Simulation summary

We ran PBEsol on ordered RbHg0.5Zn0.5F3 in Fm-3m and found that its volume is 16.1 Å³/atom.
When Sr2Ca2As2S in I4/mmm is calculated with GLLB-SC, the mean electron effective mass is 0.19 m_e.